Calculated properties

PBEsol run on MAX-phase Ti2GaC, partner: Zn(0001) finished: PBEsol-calculated adhesion work with the zinc (0001) surface = 2.92 J/m², wetting ratio with the zinc (0001) surface calculated using the PBEsol functional = 3.016